Computed values

compound; symmetry; theory; mixing energy relative to HfTi2Fe3Rh3Ga3 and HfTi2Fe3Ir3Ga3 in the Imm2 structure [meV per atom]
Fe3Ga3HfIr2RhTi2; Cm; r²SCAN; 1.066